LDA run on Pd3W3SiGe2 (P-6) (remark: doubtful: the cell and its end members may not have kept one structure) finished: excess enthalpy over a mechanical mixture of P-62m WPdGe and P-62m WPdSi = -10.35 meV/atom